{"formula": "LaPd3Be2", "sg": "P6/mmm", "xc": "GGA-PBEsol", "E_f [eV atom⁻¹]": -0.70}
{"formula": "HfNF", "sg": "R-3m", "xc": "r²SCAN+rVV10", "static k value": 20.0}
{"formula": "LaBN2", "sg": "Cmc21", "xc": "r²SCAN", "density [g/cc]": 5.49, "energy above the lowest-energy combination of other phases [meV/atom]": 56, "E_coh [eV atom⁻¹]": 6.43}
{"formula": "WAl5", "sg": "P6322", "xc": "r²SCAN, from the Fermi surface", "mean intraband plasma frequency [eV]": 4.07}
{"formula": "cesium zirconate", "sg": "Cmcm", "xc": "r²SCAN+rVV10", "DOS effective mass of electrons m_de [mₑ]": 1.04, "smallest principal value of the conduction-band effective mass tensor [mₑ]": 0.66, "effective electron mass m_n* in the direction of largest mass [mₑ]": 3.36, "energy separation to the next conduction band at the CBM [eV]": 0.98, "DOS effective mass m_d* for holes [mₑ]": 7.07, "m_h* along the lightest direction [mₑ]": 1.96}
{"formula": "LiAu3", "sg": "Pm-3m", "xc": "PBEsol with the coupling to phonons", "Sommerfeld coefficient [mJ/(mol K²)]": 4.03}
{"formula": "cesium silver antimony iodide", "sg": "R-3", "xc": "r²SCAN+rVV10", "effective hole mass m_h* along the direction of largest mass [mₑ]": 0.34, "vertical energy spacing from the valence band edge to the next band below [eV]": 0.87, "minimum CB to CB+1 separation ΔE_min around the CBM [eV]": 2.14, "minimum splitting between the top two valence bands near the VBM [eV]": 0.78, "maximum electron or hole effective mass over all directions [mₑ]": 0.34, "larger of the electron and hole density-of-states effective masses [mₑ]": 0.97}
{"formula": "BiZnO3", "sg": "R3", "xc": "r²SCAN", "energy gain from the polar distortion [meV/atom]": 3.1, "polarization switching barrier [meV/atom]": 28.7}
{"formula": "In2ZrBr6", "sg": "I4/m", "xc": "r²SCAN+rVV10", "magnetization M [μB/atom]": 0.00}
{"formula": "SmH2Cl", "sg": "R-3m", "xc": "r²SCAN", "E_f [eV atom⁻¹]": -1.24}
{"formula": "BaMgTa2O6", "sg": "Fm-3m", "xc": "r²SCAN", "magnetization M [μB/atom]": 0.00}
{"formula": "NaSbB6O12", "sg": "P-3", "xc": "r²SCAN+rVV10", "density [g/cc]": 2.64, "energy above the lowest-energy combination of other phases [meV/atom]": 54, "E_coh [eV atom⁻¹]": 6.15}
{"formula": "Li2MgSn2", "sg": "I4/mmm", "xc": "r²SCAN", "E_f [eV atom⁻¹]": -0.24}
{"formula": "Na2TaWO6", "sg": "P4/mmm", "xc": "r²SCAN+rVV10", "spectral width of the transparent region above the lowest plasmon frequency [eV]": 2.19, "spectral bandwidth of optical hyperbolicity [eV]": 0.07, "CIE 1976 a,b chroma": 17, "lightness L*": 23, "red–green coordinate a*": 12, "b*": -12}
{"formula": "Na4LuO2F3", "sg": "R-3m", "case": "temperature: 300", "xc": "Boltzmann equation in r²SCAN", "average lattice thermal conductivity at 300 K from the Boltzmann transport equation with r2SCAN [W m⁻¹ K⁻¹]": 7.10}
{"formula": "ordered In0.5Ga0.5S", "sg": "P21/m", "xc": "the Wannier-Mott model (on r²SCAN's masses and permittivity)", "E_b (Wannier-Mott) [eV]": 0.050, "exciton radius in the hydrogenic Wannier-Mott model [Å]": 24.1}
{"formula": "silver tellurite", "sg": "P21/c", "xc": "r²SCAN+rVV10", "density [g/cc]": 7.37, "energy above the lowest-energy combination of other phases [meV/atom]": 41, "E_coh [eV atom⁻¹]": 3.57}
{"formula": "PrIr2B2", "sg": "Fddd", "xc": "GGA-PBEsol", "thermal pressure coefficient at 300 K (PBEsol) [MPa/K]": 3.42, "PBEsol magnitude of the mean linear thermal expansivity at T = 300 K [ppm/°C]": 5.7}
{"formula": "HfTiZnB2", "sg": "Amm2", "xc": "r²SCAN", "ρ_ph(300 K) along the best-conducting direction (r2SCAN) [μΩ cm]": 11.98, "ratio of the largest to the smallest principal resistivity calculated with r2SCAN": 1.45, "r2SCAN electron-phonon resistivity at 77 K in the Ziman approximation [μΩ cm]": 1.29, "temperature coefficient of the phonon-limited resistivity at 300 K [% per K]": 0.45, "Drude momentum relaxation time at T = 300 K calculated with r²SCAN [fs]": 25.7, "intraband plasma energy at the r2SCAN level [eV]": 3.73}
{"formula": "KTi2Ni3Sb3", "sg": "P3m1", "xc": "r²SCAN", "cell volume per atom [Å³ per atom]": 20.9}
{"formula": "Th2CN", "sg": "R-3m", "xc": "anisotropic Eliashberg theory in PBEsol", "anisotropic Eliashberg T_c [K]": 2.7}
{"formula": "CoSn-type NiIn", "xc": "r²SCAN", "ρ_el-ph (T = 300 K, lowest-resistivity direction) [μΩ cm]": 3.49, "ratio of the resistivity along the least conductive direction to that along the most conductive": 7.26, "r2SCAN electron-phonon resistivity at 77 K in the Ziman approximation [μΩ cm]": 1.34, "r2SCAN relative temperature coefficient of the electron-phonon resistivity, d(ln ρ)/dT, at 300 K [% per K]": 0.36, "Drude momentum relaxation time at T = 300 K calculated with r²SCAN [fs]": 22.3, "intraband plasma energy at the r2SCAN level [eV]": 5.17}
{"formula": "Tl2CdThSe4", "sg": "P2/m", "xc": "r²SCAN", "cell volume per atom [Å³ per atom]": 29.7}
{"formula": "SrBi2O4", "sg": "I4/mmm", "xc": "r²SCAN", "average electron effective mass [mₑ]": 0.36}